{"compound": "the gas-phase dissociative ionization e⁻ + RhOCl2 → RhOCl⁺ + Cl + 2 e⁻", "method": "B2GP-PLYP-D3(BJ)//ωB97X-D3(BJ)", "remark": "not checked against measurements; a ground state's spin is unsure; spin-contaminated", "thermodynamic threshold energy at 0 K [eV]": 13.18}
{"compound": "D022 Al3Hf(112) with a flat, clean surface", "system": "1×1 surface unit cell", "method": "PBEsol with spin–orbit coupling + Boltzmann transport", "remark": "the same calculation in r2SCAN missed its lab check on pure metals", "degree of diffuse electron scattering, 1 - p (0 when purely specular)": 0.710, "resistivity size-effect coefficient per surface, Δρ × t, thick-film limit, average over current directions [μΩ cm nm]": 18.99, "resistivity increase due to surface scattering times film thickness, per surface, for thick films carrying current along [11-1] [μΩ cm nm]": 20.19, "resistivity increase due to surface scattering times film thickness, per surface, for thick films carrying current along [1-10] [μΩ cm nm]": 17.74, "non-specularity 1 − p of electron scattering, unrelaxed geometry (0 if specular)": 0.701, "slope of film resistivity versus inverse thickness per surface, thick-film limit, if surface scattering were fully diffuse [μΩ cm nm]": 26.73}
{"compound": "clean (0001) surface of Ru", "system": "reaction Ti(NMe2)3* → Ti(NMe2)2* + NMe2* (further dissociation; following Ti(NMe2)4 → Ti(NMe2)3* + NMe2*; the grafted Ti is bonded to three Ru of the surface), A = 1.01 nm² per surface cell", "method": "r2SCAN+rVV10", "Bader charge on the reacting Ru atom in the transition state [e]": 0.09, "Bader charge on the reacting Ti atom in the transition state [e]": 1.70, "Bader charge on the reacting N atom in the transition state [e]": -1.12}
{"compound": "the reaction SiHN(C(CH3)(NCH(CH3)2))(CH(CH3)2)* → SiN(C(CH3)(NCH(CH3)2))(CH(CH3)2)* + H* on Co(0001)", "method": "rev-vdW-DF2", "remark": "this method missed its lab check", "E_a from the adsorbed reactant [eV]": 0.50}
{"compound": "cubic C (carbon)", "space_group": "Fd-3m, No. 227", "system": "B_C-B_C complex, in the q = 0 charge state", "method": "DFT (r2SCAN)", "remark": "such values missed their lab check", "initial-state C 1s core-level binding-energy shift relative to the perfect crystal, averaged over 6 atoms 2.0 Å from the defect center [eV]": -0.89, "initial-state C 1s core-level binding-energy shift relative to the perfect crystal, averaged over 2 atoms 2.7 Å from the defect center [eV]": -0.16, "initial-state C 1s core-level binding-energy shift relative to the perfect crystal, averaged over 6 atoms 3.2 Å from the defect center [eV]": 0.22}
{"compound": "non-crystalline Si4O5N2", "system": "one Xe atom, lowest-energy solute site in one amorphous cell, centred 3.16 Å from the nearest atom of the solute-free host, minimum solute–host separation r(Xe–O) = 3.22 Å", "method": "r2SCAN on r2SCAN+rVV10 geometries", "remark": "not checked against measurements; a learned potential made the glass", "ΔE_sol (free gas → dissolved state, negative if exothermic) [eV]": 0.22}
{"compound": "amorphous In-Zn oxide (In:Zn = 2:1)", "system": "O atom (bonded to 1 In and 3 Zn at 2.00 to 2.20 Å), defect-free, quenched sample 2", "method": "DFT (r2SCAN)", "remark": "such values missed their lab check; a learned potential made the glass", "NQCC C_Q for ¹⁷O [MHz]": -2.84, "electric field gradient asymmetry parameter": 0.17}
{"compound": "wurtzite gallium nitride", "system": "As_N", "method": "DD-RSH-CAM", "(0/1+) level relative to the valence band maximum [eV]": 0.99, "(0/1+) level's depth below the conduction band minimum [eV]": 2.65, "experiment": "GaN (P63mc): defect level above the valence band 0.6 eV (for As, donor-like state, approximate value)"}
{"compound": "reaction Ti(N(CH3)2)2Cl2* + H* → Ti(N(CH3)2)Cl2* + HN(CH3)2* on N/Ti-terminated TiN(100)", "method": "rev-vdW-DF2", "remark": "this method puts whole depositions too far uphill", "Δ_rE for separately adsorbed species [eV]": 0.46}
{"compound": "Br-passivated Si(111)", "system": "reaction H(g) + Br* → HBr(g) (abstraction by a radical) at a surface Si atom, A = 1.15 nm² per surface cell", "method": "rev-vdW-DF2//r2SCAN+rVV10", "remark": "r2SCAN+rVV10 missed its lab check on barriers; a structure isn't fully relaxed; its electronic state is in doubt", "activation energy with respect to the adsorbed reactant [eV]": 0.00, "relative energy of the transition state (zero = separated reactants) [eV]": -0.67, "reverse barrier height with respect to the products in their adsorbed state [eV]": 0.19}
{"compound": "C15 Al2Sc", "method": "RPBE", "remark": "not checked against measurements", "ballistic conductance per unit area across the (001) plane [×10¹⁵ S/m²]": 0.518, "ballistic conductance per unit area across the (110) plane [×10¹⁵ S/m²]": 0.533, "ballistic conductance per unit area across the (111) plane [×10¹⁵ S/m²]": 0.533, "direction-averaged specific Sharvin conductance [×10¹⁵ S/m²]": 0.531}
{"compound": "OCH(O)NCHO* → NCHO* + HCOO* on Cu(111)", "method": "harmonic transition-state theory on rev-vdW-DF2", "remark": "this method missed its lab check on barriers", "log10 of the rate constant of the forward reaction in s⁻¹ at 200 °C": 8.7, "log10 of the rate constant of the forward reaction in s⁻¹ at 300 °C": 9.6, "log10 of the rate constant of the forward reaction in s⁻¹ at 400 °C": 10.2, "log10(k_rev/s⁻¹) at 300 °C, per site at unit coverages": 3.5}
{"compound": "substitutional Cu at the Mo site 4.6 Å below the Si-terminated (10-11) surface of hexagonal MoSi2", "method": "rev-vdW-DF2", "Cu height above the topmost atoms of the clean surface [Å]": -4.65, "shift of Cu from its lattice site [Å]": 0.15, "shortest d(Cu–Si) [Å]": 2.53, "shortest d(Cu–Mo) [Å]": 3.04, "Bader net atomic charge Q(Cu) [e]": 0.01, "greatest distance moved by a host atom [Å]": 0.14}
{"compound": "Li", "space_group": "Fm-3m", "method": "DFT (PBEsol)", "remark": "not checked against measurements", "λ_e-ph": 0.403, "transport e-ph coupling strength λ_tr": 0.409, "logarithmic mean phonon energy, ω_log [meV]": 18.0, "experiment": "Li (phase not stated): electron–phonon coupling constant 0.25 (point-contact (transport-like) lambda, free-electron model, point-contact spectroscopy)"}
{"compound": "S_i (within the layer) in free-standing single-layer GaS", "method": "dielectric-dependent range-separated hybrid r2SCAN", "remark": "the same atoms are lower as another defect; such values missed their lab check", "(2−/1−) level relative to the valence band maximum [eV]": 4.16, "(2−/1−) level's depth below the conduction band minimum [eV]": 0.13, "(-1/-2) transition level referenced to vacuum [eV]": -3.17}
{"compound": "reaction Ni(PF3)4* → Ni(PF3)3* + PF3* on Al/Ni-terminated NiAl(110) precovered with 4.9 Al(CH3) per nm²", "system": "in-plane cell area 1.64 nm²", "method": "harmonic transition-state theory on RPBE//rev-vdW-DF2", "remark": "only an estimate, as no saddle converged; the reactant is unbound in this method, so this means little", "log10 of the rate constant of the forward reaction in s⁻¹ at 200 °C": -5.7, "log10 of the rate constant of the forward reaction in s⁻¹ at 300 °C": -2.6, "log10 of the rate constant of the forward reaction in s⁻¹ at 400 °C": -0.4}
{"compound": "the hcp Ti(0001) / hcp Ru(0001) junction", "system": "the lowest in energy of 3 small samples, listed from the bottom up, matched at 13:16 surface cells, strained by up to 1.1%, each crystal's close-packed rows turned from the last one's by 14°, with about 25% of the atoms exchanged at random between the two interfacial planes", "method": "LAK + Landauer transport", "remark": "the same calculation in r2SCAN missed its lab check on sharp joins of pure metals; the mixing is imposed, and needn't be stable; may not be converged", "specific resistance [fΩ m²]": 2.00, "mean electron reflectance for upward incidence from the lower Ti [%]": 49.2, "electron reflection coefficient R (mean), top Ru side incidence [%]": 80.9, "G/A (Landauer) [×10¹⁵ S/m²]": 0.3248}
{"compound": "bond scission of adsorbed CH3CH2CH2CH that gives CH3CH2CH2C* and H* on rhodium (111)", "method": "rev-vdW-DF2", "remark": "not checked against measurements", "Δ_rE for separately adsorbed species [eV]": -0.78}
{"compound": "AlN (aluminum nitride)", "space_group": "P63mc, No. 186", "system": "ordered alloy with Be substituting for 1 of 8 Al atoms, wurtzite-type, uncharged Al7BeN8 cell in space group P3m1, [0001] tensile loading with all other stresses relaxed to zero", "method": "DFT (r2SCAN)", "transverse strain perpendicular to the loading direction and to [2-1-10] at 1% tensile strain [%]": -0.3, "transverse strain perpendicular to the loading direction and to [2-1-10] at 2.5% tensile strain [%]": -0.7, "transverse strain perpendicular to the loading direction and to [2-1-10] at 5% tensile strain [%]": -1.2, "transverse strain perpendicular to the loading direction and to [2-1-10] at 7.5% tensile strain [%]": -1.5, "transverse strain perpendicular to the loading direction and to [2-1-10] at 8.8% tensile strain [%]": -1.7, "transverse strain perpendicular to the loading direction and to [2-1-10] at 10% tensile strain [%]": -1.8}
{"compound": "gaseous InH2(OH)", "system": "name: dihydrido(hydroxo)indium", "method": "ωB97M-V//ωB97X-D3(BJ)", "remark": "not checked against measurements", "ionization energy without geometry relaxation [eV]": 10.74, "adiabatic ionization energy [eV]": 9.76, "electron affinity (adiabatic) [eV]": 0.56, "vertical photodetachment energy of the anion [eV]": 1.37}
{"compound": "chlorine incorporated in place of oxygen in the amorphous Ga2O3 network", "system": "at an O position whose bonds to Ga were 1.86, 1.94, 2.05 and 2.08 Å long before the defect was created", "method": "DD-PBE0", "remark": "a learned potential made the glass; not checked against measurements; one site in one model; the ion has left its site, so it's more like an interstitial near a neutral vacancy; includes a lasting rearrangement of the glass; a lower form of another sort isn't counted", "(1−/1+) level's depth below the conduction band minimum [eV]": 0.57}
{"compound": "α-quartz germanium dioxide", "space_group": "P3121, No. 152", "system": "Ta_Ge", "method": "DD-RSH-CAM", "remark": "spin-orbit coupling matters here, and is left out; less sure for a partly filled d or f shell; the host's gap may be too wide; this method missed its lab check", "(1−/1+) level relative to the valence band maximum [eV]": 6.88, "(1−/1+) level's depth below the conduction band minimum [eV]": 1.79}
{"compound": "α-PbO2-type TiO2 with 2 Y for Ti and 2 Cl for O in 8 formula units", "system": "lowest arrangement found, stress-free", "method": "DFT (PBEsol)", "remark": "the same calculation in r2SCAN+rVV10 missed its lab check; the α-PbO2-type cell is probably only metastable; the α-PbO2-type cell is partly reconstructed; these methods wrongly put other TiO2 phases below rutile; the α-PbO2-type cell's phonons weren't tested", "energy with the rutile phase taken as zero [meV per formula unit]": -70.4}
{"compound": "In-Ga-Zn oxide (amorphous, 2:2:1 metal atomic ratio)", "system": "Ga atom (bonded to 4 O; 3.26 Å from the defect) at interstitial H (charge +1; as a hydroxyl; nearest metals Ga at 2.3 Å, Ga at 2.5 Å, Ga at 2.5 Å, In at 2.6 Å and Zn at 3.0 Å)", "method": "DFT (r2SCAN)", "remark": "such values missed their lab check; a learned potential made the glass", "NQCC C_Q for Ga-71 [MHz]": 26.1, "electric field gradient asymmetry parameter": 0.13}
{"compound": "Si40C44H60 model of a-SiC:H at 42 at% H", "system": "one triplet O2 molecule, diffusion bottleneck in a single cell, its center 1.46 Å from the closest atom of the guest-free glass, closest contact d(O–H) = 2.11 Å", "method": "PBE0-D3(BJ) on r2SCAN+rVV10 geometries", "remark": "not checked against measurements; the glass is a bond-switching model; the search can miss sites where the gas takes an electron or reacts; the gas is partly an ion, which semilocal DFT favours; another electronic state may be lower", "permeation energy barrier ΔE_perm (top of the easiest pathway through the glass, with the free gas as zero) [eV]": 1.79, "E_TS − E_min for diffusion (TS: highest point of the easiest path through the glass, min: lowest-energy site) [eV]": 1.51}
{"compound": "SiH2I2* → SiHI2* + H* step on the Si-terminated PtSi(011) slab (axes b < a < c)", "method": "rev-vdW-DF2", "remark": "not checked against measurements", "Δ_rE for separately adsorbed species [eV]": -1.37}
{"compound": "Hf0.5Zr0.5O2:Y (Pca2₁, 6.25% cation-site substitution, 1.56% of O sites vacant for charge balance)", "system": "in-plane lattice fixed to the polar phase's (111) plane at +3% biaxial strain, most stable orientation of this phase, one Hf15Zr15Y2O63 special quasirandom structure", "method": "DFT (PBEsol)", "remark": "not checked against measurements", "film energy relative to the polar orthorhombic phase (Pca2_1) film [meV per formula unit]": 0.0}
{"compound": "the reaction BH3* → BH2* + H* on Mo(111)", "method": "r2SCAN+rVV10//rev-vdW-DF2", "remark": "the same calculation in rev-vdW-DF2 missed its lab check", "E_a from the adsorbed reactant [eV]": 0.26, "saddle-point energy with respect to the gaseous reactant [eV]": -2.84}
{"compound": "V_O near the interface of orthorhombic Hf0.5Zr0.5O2 with its (100) face on amorphous SiO2", "system": "0.3 Å into the orthorhombic Hf0.5Zr0.5O2 from interface 1, total charge +1, reaction: H in the O vacancy → the vacancy + H on a nearby anion", "method": "DFT (r2SCAN)", "remark": "one path at one site in one model; only H's modes are counted; not checked against measurements", "zero-point energy contribution to the forward reaction barrier for hydrogen (¹H) [eV]": -0.107, "change in forward barrier height due to zero-point energy, deuterated [eV]": -0.076, "change in reverse barrier height due to zero-point energy, H case [eV]": -0.170, "ZPE correction to the reverse activation energy (D) [eV]": -0.120, "reaction ZPE change, products minus reactants, with ¹H [eV]": 0.062, "change in reaction energy due to zero-point energy, deuterated [eV]": 0.044}
{"compound": "In_5 cluster supported on a WSe2 monolayer", "system": "lowest-energy non-flat-lying structure", "method": "r2SCAN+rVV10", "r_min(In-In) within the cluster [Å]": 2.84, "nearest-neighbour distance to surface Se [Å]": 2.97, "sum of the Bader charges of the cluster atoms [e]": 0.48, "sum of the Hirshfeld spin moments of the cluster atoms [μB]": 0.7, "E_adh (vs. isolated cluster at its as-adsorbed geometry, positive if bound) [eV]": 1.55}
{"compound": "bare tungsten(110)", "system": "Mo(CO)6 adsorbed on a full inhibitor layer of butylphosphonic acid (bound by BuPO3H2 → PC4H10O3* + ½ H2; 5.4 per nm²), less one molecule per cell,, A = 1.48 nm² per cell", "method": "transition-state theory on r2SCAN+rVV10", "remark": "not checked against measurements; the reference layer relaxed to a lower form; with estimated vibrations", "k_B T² d ln k_des/dT for molecular desorption at 250 °C [eV]": 0.43, "log10(ν_des / s⁻¹) for desorption of the intact molecule at 250 °C": 16.4, "log10[k_des,mol (s⁻¹)] at 150 °C": 11.3, "log10[k_des,mol (s⁻¹)] at 250 °C": 12.3, "log10[k_des,mol (s⁻¹)] at 350 °C": 13.0}
{"compound": "IrAl", "space_group": "Pm-3m", "system": "randomly placed Cu atoms on Al sites, 2.8 per 100 lattice sites, or 6% of the Al sites", "method": "DFT (PBEsol)", "theoretical density [g/cm³]": 13.8, "relative volume difference from the pristine crystal with the same number of sites (uncertain by 0.5 percentage points or more) [%]": -0.4}